DFT results

MACE-MPA-0+D3(BJ) (machine-learned potential) gives gallium antimonide-I (+1.6% biaxial strain in the (110) plane) a strain energy of 4.837 meV per atom and an avg. in-plane stress (+ = tension) of 1.662 GPa.
LDA predicts that cubic HfNF in F-43m (-3.6% uniaxial strain along [111], other dimensions held) has a strain energy of 16.39 meV per atom and a uniaxial stress σ (positive in tension) of -13.34 GPa.